crystal & space group & case & functional & result \\
\hline
Mo3WO12 & Cm & +1.2% biaxial strain in the (001) plane & r²SCAN+SOC & strain energy per atom 1.576 meV atom⁻¹; average in-plane stress (σ$_{xx}$ + σ$_{yy}$)/2 (tensile > 0) 1.351 GPa \\
In1 Nb1 O4 & Pnc2, orthorhombic & +2.4% (001) biaxial strain & r2SCAN meta-GGA & strain energy per atom 12.78 meV atom⁻¹; average in-plane stress (σ$_{xx}$ + σ$_{yy}$)/2 (tensile > 0) 6.951 GPa \\
Mg2 Se3 Sn2 Te1 & Cm, monoclinic & -3% (100) biaxial strain & r2SCAN meta-GGA & strain energy per atom 10.30 meV atom⁻¹; average in-plane stress (σ$_{xx}$ + σ$_{yy}$)/2 (tensile > 0) -2.025 GPa \\
Al1 B2 & P6/mmm, hexagonal & +2.4% strain along [11$\bar{2}$0], no Poisson relaxation & MACE-MPA-0 (machine-learned potential) & strain energy per atom 5.916 meV atom⁻¹; uniaxial tensile stress (negative in compression) 9.021 GPa \\